Simulation summary

RPBE//r2SCAN+rVV10 run on bare Ir(111), reaction CoCp2 → Co(C5H5)* + C5H5* (dissociative adsorption), 1.02 nm² cell (remark: not checked against measurements) finished: adsorption energy before reaction (negative if bound) = -0.43 eV, reaction energy (from the separated reactants to the product) = -1.38 eV, reaction energy (from the separated reactants to the product, at the best site found) = -1.51 eV
DFT (r2SCAN) run on defect complex V_O + 2 H near the heterointerface of an amorphous La₂O₃ film on amorphous SiO₂, 1.6 Å into the amorphous SiO2 from interface 1 (remark: one site in one model; a nearby site is lower; a lower state of another sort isn't counted; not checked against measurements) finished: binding energy (positive if bound) relative to 2 free H atoms (charge +1 before and after) = 4.62 eV
DD-r2SCAN run on AlN, vacancy–boron defect pair (v_N–B_Al), net spin 0 μB at charge +3 and 1 μB at charge +2 (remark: such barriers missed their lab check, and real ones can be far lower) finished: Marcus capture barrier (electron capture at charge +3) = 2.24 eV, classical capture barrier from the configuration-coordinate curves (hole capture at charge +2) = 0.04 eV, Marcus capture barrier (hole capture at charge +2) = 0.04 eV
r2SCAN with a full core hole run on a-In–Ga–Zn–O with cation ratio In:Ga:Zn = 2:1:3, O atom (of a hydroxyl; neighbours Ga at 2.00 Å (which has 5 O), Zn at 2.04 Å (4 O), In at 2.35 Å (6 O); H at 0.974 Å; 0.97 Å from the defect) at interstitial H (charge +1; as a hydroxyl; nearest metals Ga at 2.4 Å, In at 2.5 Å, Zn at 2.6 Å, Zn at 2.7 Å and In at 3.2 Å) (remark: such values missed their lab check; a learned potential made the glass; includes a lasting rearrangement of the glass) finished: shift of the onset of the O K-edge absorption (relative to the same atom without the defect) = 1.50 eV, shift of the centroid of the O K-edge absorption (relative to the same atom without the defect) = 0.96 eV
TASK run on near-interface N_Si at a Si dangling-bond site (C_3 back-bonds) in the SiO₂ on 4H-SiC(11-20) system, 0.8 Å into the 4H-SiC from interface 2 (remark: one site in one model; shallow levels aren't counted) finished: stable charge with the Fermi level at the VBM of 4H-SiC = 1 e, stable charge with the Fermi level at the CBM of 4H-SiC = -2 e
DFT (r2SCAN) run on o-HfO₂ [Pca2₁, No. 29], silicon–silicon defect pair (Si_Hf–Si_Hf), charge -2, C1 symmetry, local vibrational mode: the 3rd highest of 7 finished: share of the mode's kinetic energy (on the defect's Si with the shorter distance to its nearest O) = 0.04, share of the mode's kinetic energy (on an O 1.68 Å from the defect's Si) = 0.03
DD-PBE0 on HSE06 geometries run on 4H-SiC, aluminum–aluminum defect pair (Al_Si–Al_Si), 4H polytype, charge 0, spin 1, on the quasi-cubic site of Si and the quasi-cubic site of Si, about Cs symmetry, nucleus: Si with 4 C at 1.83 to 1.90 Å, 1.83 Å from the atom with the most spin (remark: the ground state is unsure; probably depends on the cell's size; the isotropic part lacks core polarization) finished: isotropic ²⁹Si hyperfine coupling a = 12.2 MHz, axial ²⁹Si hyperfine coupling b (A∥ = a + 2b) = -0.11 MHz
HSE06 on r2SCAN geometries run on a-In–Ga–Zn–O with cation ratio In:Ga:Zn = 1:1:4, Zn atom (bonded to 4 O; 3.92 Å from the defect) at an O vacancy (charge +2; the missing O was bonded to 1 Ga and 3 Zn; nearest metals Ga at 1.8 Å, Zn at 2.0 Å, Zn at 2.3 Å, Zn at 2.5 Å and Ga at 2.9 Å) (remark: such values missed their lab check; a learned potential made the glass; the sign means little, as η is near 1) finished: quadrupole coupling C_Q of ⁶⁷Zn = -11.1 MHz